formula; space group; method; atomic volume [Å³/atom]
AgCuF6; R-3; SevenNet-0 (machine-learned potential); 14.8
ScGeO; P4/nmm, No. 129; DFT (PBEsol); 15.3